First-principles data

compound, symmetry, case, method, remark, result
cubic AuBiIn, F-43m, -, DFT-PBEsol, -, "density of states within about 0.2 eV of the Fermi level 0.597 states/eV per atom; Drude plasma energy (mean over directions) 6.960 eV; resistivity times mean free path, ρλ (mean over directions) 9.610 10⁻¹⁶ Ω m²"
orthorhombic Na2FeO3, Cmc2_1, -, DFT (LDA), -, largest spin moment on one atom 2.320 μB
hexagonal CuNi, P-6m2, cell parameters taken from PdNi, DFT-PBEsol, -, "resistivity times mean free path, ρλ (along c) 13.61 10⁻¹⁶ Ω m²"
orthorhombic SrMnO3, C222_1, "+3% biaxial strain in (001), no Poisson relaxation", DFT-PBE, not the ground state, net moment 0.60 μB per atom